Calculated properties

Calculations on Al2 Hf6 Pt1 in P-62m (uniaxially strained by +1.6% along [1-100], zero transverse strain) with WC yield an average DOS within approximately ±0.2 eV of the Fermi level of 0.878 states/eV per atom.
With r²SCAN+D3(BJ), we obtain for S2 Sb1 in C2/m (ε<sub>biax</sub> = -3% in the (001) plane) an atomic volume of 23.3 Å³ per atom.
With MS0, we obtain for Rb3K3Cd6AsP5 in P31m (remark: doubtful: it includes the strain energy of another functional's geometry) a formation energy per atom of -0.38 eV atom⁻¹.
With r2SCAN meta-GGA, we obtain for Y<sub>2</sub>Mo<sub>2</sub>O<sub>7</sub> pyrochlore (uniaxially strained by +1.6% along [001]) a mass per unit volume of 5.859 g/cm^3, a mean NN distance of 2.083 Å, a shortest center-to-vertex distance in the Y coordination polyhedron of 2.230 Å, a distance from yttrium to the furthest atom in its first coordination sphere of 2.479 Å and an average Poisson strain of -0.456 %.
With PET-OMAD-S (machine-learned potential), we obtain for Mo1 Nb6 Pd1 in Fmmm an atomic volume of 16.9 Å³ per atom.
Calculations on Al2 Co1 Hf2 Ir2 Ni1 in P-4m2 with SevenNet-l3i5 (machine-learned potential) (remark: doubtful: it relaxed to a cell whose proportions differ from the given one's by over 8%) yield a formation energy per atom of -0.81 eV atom⁻¹.
With HSE06 hybrid DFT, we obtain for Ca3 Hf2 S7 in I4/mmm a theoretical E<sub>g</sub> (direct) of 1.666 eV.
Calculations on Ag2 Al1 O4 Sc1 in R-3m with HSE06 hybrid DFT yield a theoretical E<sub>g</sub> of 2.96 eV.
Calculations on Cs1 Li3 S12 Ta4 in Im-3 with TPSSh yield a theoretical E<sub>g</sub> (direct) of 0.592 eV and a median optical transition energy of 1.659 eV.
With rigid-ion Morse (force field), we obtain for inverse spinel Mg<sub>2</sub>TiO<sub>4</sub> in Imma (ε<sub>biax</sub> = -3% in the (010) plane) an atomic volume of 10.6 Å³ per atom.
With r2SCAN meta-GGA, we obtain for Ga5Sb2AsTe3 in Pmm2 an atomic volume of 29.3 Å³ per atom.
Calculations on Sr3Fe2O4F2 in I4/mmm with HSEsol yield a net spin moment of 0.73 μ_B/atom.